First-principles data

GeAsTe (space group #52) (temperature: 300) was studied in Boltzmann equation in r2SCAN+rVV10 (remark: relaxed again to a c axis 7% longer than its try's), where its mean lattice thermal conductivity at 300 K by the Boltzmann equation in r2SCAN equals 2.28 W/(m K), its lattice thermal conductivity in its worst direction at 300 K by the Boltzmann equation in r2SCAN equals 0.56 W/(m K), its ratio of the best direction's lattice thermal conductivity to the worst's at 300 K by the Boltzmann equation in r2SCAN equals 5.83, its mean width of the phonons, as a share of their frequency, at 300 K by the Boltzmann equation in r2SCAN equals 0.85 % and its share of the lattice thermal conductivity that is tunnelling between modes at 300 K by the Boltzmann equation in r2SCAN equals 3.46 %.
LiGa₃SnP₄ (space group #156) (temperature: 300) was studied in Boltzmann equation in r2SCAN+rVV10, where its mean lattice thermal conductivity at 300 K by the Boltzmann equation in r2SCAN equals 17.22 W/(m K), its lattice thermal conductivity in r2SCAN with dispersion forces at 300 K in the worst direction equals 4.97 W/(m K), its ratio of the lattice thermal conductivity in r2SCAN with dispersion forces at 300 K in the best direction to that in the worst equals 4.7, its mean width of the phonons, as a share of their frequency, in r2SCAN with dispersion forces at 300 K equals 2.4 % and its share of the lattice thermal conductivity that is tunnelling between modes at 300 K by the Boltzmann equation in r2SCAN equals 0.54 %.
Rb2BaGeTe4 (space group P212121) (temperature: 300) was studied in Boltzmann equation in r2SCAN+rVV10, where its mean lattice thermal conductivity at 300 K by the Boltzmann equation in r2SCAN equals 0.28 W/(m K), its lattice thermal conductivity in its worst direction at 300 K by the Boltzmann equation in r2SCAN equals 0.26 W/(m K), its ratio of the best direction's lattice thermal conductivity to the worst's at 300 K by the Boltzmann equation in r2SCAN equals 1.16, its mean width of the phonons, as a share of their frequency, in r2SCAN with dispersion forces at 300 K equals 5.8 % and its share of the lattice thermal conductivity that is tunnelling between modes in r2SCAN with dispersion forces at 300 K equals 55 %.
LiBeP (space group P63mc) (temperature: 300, grain: 20) was studied in Boltzmann equation in r2SCAN+rVV10, where its mean lattice thermal conductivity at 300 K by the Boltzmann equation in r2SCAN equals 12.07 W/(m K), its lattice thermal conductivity in its worst direction at 300 K by the Boltzmann equation in r2SCAN equals 11.81 W/(m K), its ratio of the best direction's lattice thermal conductivity to the worst's at 300 K by the Boltzmann equation in r2SCAN equals 1.03, its mean width of the phonons, as a share of their frequency, at 300 K by the Boltzmann equation in r2SCAN equals 1.46 %, its share of the lattice thermal conductivity that is tunnelling between modes at 300 K by the Boltzmann equation in r2SCAN equals 2.29 % and its mean lattice thermal conductivity in r2SCAN with dispersion forces at 300 K in grains of 20 nm equals 6.1 W/(m K).
TmHO (space group #62) (temperature: 300) was studied in Boltzmann equation in r2SCAN, where its mean lattice thermal conductivity at 300 K by the Boltzmann equation in r2SCAN equals 16.41 W/(m K), its lattice thermal conductivity in r2SCAN at 300 K in the worst direction equals 14.7 W/(m K), its ratio of the best direction's lattice thermal conductivity to the worst's at 300 K by the Boltzmann equation in r2SCAN equals 1.19, its mean width of the phonons, as a share of their frequency, at 300 K by the Boltzmann equation in r2SCAN equals 1.49 % and its share of the lattice thermal conductivity that is tunnelling between modes at 300 K by the Boltzmann equation in r2SCAN equals 1.12 %.
Within Boltzmann equation in r2SCAN+rVV10, W₂Si₃P₆Se (space group #156) (temperature: 300) is found to have a mean lattice thermal conductivity at 300 K by the Boltzmann equation in r2SCAN of 53.47 W/(m K), a mean width of the phonons, as a share of their frequency, in r2SCAN with dispersion forces at 300 K of 0.3 % and a share of the lattice thermal conductivity that is tunnelling between modes at 300 K by the Boltzmann equation in r2SCAN of 0.00 %.
AgGaSnSiP₄ (space group #82) (temperature: 300, grain: 50) was studied in Boltzmann equation in r2SCAN, where its mean lattice thermal conductivity at 300 K by the Boltzmann equation in r2SCAN equals 14.95 W/(m K), its lattice thermal conductivity in its worst direction at 300 K by the Boltzmann equation in r2SCAN equals 14.17 W/(m K), its ratio of the best direction's lattice thermal conductivity to the worst's at 300 K by the Boltzmann equation in r2SCAN equals 1.08, its mean width of the phonons, as a share of their frequency, at 300 K by the Boltzmann equation in r2SCAN equals 0.82 %, its share of the lattice thermal conductivity that is tunnelling between modes at 300 K by the Boltzmann equation in r2SCAN equals 0.37 % and its mean lattice thermal conductivity in r2SCAN at 300 K in grains of 50 nm equals 3.3 W/(m K).
Within Boltzmann equation in r2SCAN, ZnBeS₂ (space group #122) (temperature: 300) is found to have a mean lattice thermal conductivity at 300 K by the Boltzmann equation in r2SCAN of 21.14 W/(m K), a lattice thermal conductivity in r2SCAN at 300 K in the worst direction of 21.0 W/(m K), a ratio of the best direction's lattice thermal conductivity to the worst's at 300 K by the Boltzmann equation in r2SCAN of 1.01, a mean width of the phonons, as a share of their frequency, at 300 K by the Boltzmann equation in r2SCAN of 0.60 % and a share of the lattice thermal conductivity that is tunnelling between modes at 300 K by the Boltzmann equation in r2SCAN of 1.00 %.
Within Boltzmann equation in r2SCAN, Li₂SiO₃ (space group #36) (temperature: 300) is found to have a mean lattice thermal conductivity at 300 K by the Boltzmann equation in r2SCAN of 13.26 W/(m K), a lattice thermal conductivity in r2SCAN at 300 K in the worst direction of 11.2 W/(m K), a ratio of the best direction's lattice thermal conductivity to the worst's at 300 K by the Boltzmann equation in r2SCAN of 1.41, a mean width of the phonons, as a share of their frequency, at 300 K by the Boltzmann equation in r2SCAN of 1.41 % and a share of the lattice thermal conductivity that is tunnelling between modes at 300 K by the Boltzmann equation in r2SCAN of 3.52 %.
Within Boltzmann equation in r2SCAN, Ca3Hg3Sb4 (space group I-43d) (temperature: 300) is found to have a mean lattice thermal conductivity at 300 K by the Boltzmann equation in r2SCAN of 0.26 W/(m K), a lattice thermal conductivity in its worst direction at 300 K by the Boltzmann equation in r2SCAN of 0.26 W/(m K), a ratio of the best direction's lattice thermal conductivity to the worst's at 300 K by the Boltzmann equation in r2SCAN of 1.00, a mean width of the phonons, as a share of their frequency, at 300 K by the Boltzmann equation in r2SCAN of 7.85 % and a share of the lattice thermal conductivity that is tunnelling between modes at 300 K by the Boltzmann equation in r2SCAN of 55.73 %.
Within Boltzmann equation in r2SCAN, WO3 (space group P6) (temperature: 300) is found to have a mean lattice thermal conductivity at 300 K by the Boltzmann equation in r2SCAN of 3.22 W/(m K), a lattice thermal conductivity in r2SCAN at 300 K in the worst direction of 1.53 W/(m K), a ratio of the lattice thermal conductivity in r2SCAN at 300 K in the best direction to that in the worst of 4.3, a mean width of the phonons, as a share of their frequency, in r2SCAN at 300 K of 3.6 % and a share of the lattice thermal conductivity that is tunnelling between modes at 300 K by the Boltzmann equation in r2SCAN of 25.73 %.
ZnSi7P2 (space group P-4m2) (temperature: 300, grain: 20) was studied in Boltzmann equation in r2SCAN, where its mean lattice thermal conductivity at 300 K by the Boltzmann equation in r2SCAN equals 37.97 W/(m K), its lattice thermal conductivity in its worst direction at 300 K by the Boltzmann equation in r2SCAN equals 19.97 W/(m K), its ratio of the best direction's lattice thermal conductivity to the worst's at 300 K by the Boltzmann equation in r2SCAN equals 2.35, its mean width of the phonons, as a share of their frequency, at 300 K by the Boltzmann equation in r2SCAN equals 0.45 %, its share of the lattice thermal conductivity that is tunnelling between modes at 300 K by the Boltzmann equation in r2SCAN equals 1.10 % and its mean lattice thermal conductivity in r2SCAN at 300 K in grains of 20 nm equals 7.31 W/(m K).
Within Boltzmann equation in r2SCAN+rVV10, CsRb₂TlNd₄Te₈ (space group #12) (temperature: 300) is found to have a mean lattice thermal conductivity at 300 K by the Boltzmann equation in r2SCAN of 0.67 W/(m K), a lattice thermal conductivity in its worst direction at 300 K by the Boltzmann equation in r2SCAN of 0.55 W/(m K), a ratio of the best direction's lattice thermal conductivity to the worst's at 300 K by the Boltzmann equation in r2SCAN of 1.39, a mean width of the phonons, as a share of their frequency, in r2SCAN with dispersion forces at 300 K of 4.9 % and a share of the lattice thermal conductivity that is tunnelling between modes at 300 K by the Boltzmann equation in r2SCAN of 27.83 %.
HfB2O5 (space group P21/c) (temperature: 300) was studied in Boltzmann equation in r2SCAN, where its mean lattice thermal conductivity at 300 K by the Boltzmann equation in r2SCAN equals 13.18 W/(m K), its lattice thermal conductivity in r2SCAN at 300 K in the worst direction equals 11.8 W/(m K), its ratio of the best direction's lattice thermal conductivity to the worst's at 300 K by the Boltzmann equation in r2SCAN equals 1.34, its mean width of the phonons, as a share of their frequency, at 300 K by the Boltzmann equation in r2SCAN equals 0.87 % and its share of the lattice thermal conductivity that is tunnelling between modes at 300 K by the Boltzmann equation in r2SCAN equals 3.52 %.
ordered PbAs₀.₂₅P₀.₇₅ (space group #147) (temperature: 300) was studied in Boltzmann equation in r2SCAN+rVV10, where its mean lattice thermal conductivity at 300 K by the Boltzmann equation in r2SCAN equals 1.12 W/(m K), its lattice thermal conductivity in its worst direction at 300 K by the Boltzmann equation in r2SCAN equals 0.63 W/(m K), its ratio of the best direction's lattice thermal conductivity to the worst's at 300 K by the Boltzmann equation in r2SCAN equals 2.18, its mean width of the phonons, as a share of their frequency, at 300 K by the Boltzmann equation in r2SCAN equals 1.87 % and its share of the lattice thermal conductivity that is tunnelling between modes at 300 K by the Boltzmann equation in r2SCAN equals 5.25 %.
Within Boltzmann equation in r2SCAN, BePO2N (space group Cm) (temperature: 300) is found to have a mean lattice thermal conductivity at 300 K by the Boltzmann equation in r2SCAN of 88.87 W/(m K), a lattice thermal conductivity in r2SCAN at 300 K in the worst direction of 45.9 W/(m K), a ratio of the best direction's lattice thermal conductivity to the worst's at 300 K by the Boltzmann equation in r2SCAN of 3.19, a mean width of the phonons, as a share of their frequency, at 300 K by the Boltzmann equation in r2SCAN of 0.40 % and a share of the lattice thermal conductivity that is tunnelling between modes at 300 K by the Boltzmann equation in r2SCAN of 0.00 %.